Within r2SCAN, TiMnRhGe (No. 216) is found to have a mean atomic volume of 13.1 Å3/atom. Na₂YAsO₄ (No. 10) was studied in MACE-MPA-0 (machine-learned potential), where its mean atomic volume equals 13.5 Å3/atom.